B3LYP-D4/C-PCM gives the second intermediate in the aqueous cleavage of the Si-P bond of Si(OH)3-PH2 (a cluster model of phosphorus-doped silicon) by F⁻ (3 further explicit waters, etchant at 1 mol/L, associative path; at this point: with the bond broken and a new group on the center) a Si–P(leaving group) distance of 3.948 Å, a new Si–F bond length of 1.617 Å and an angle of the new bond relative to the bond to the leaving group of 152 deg.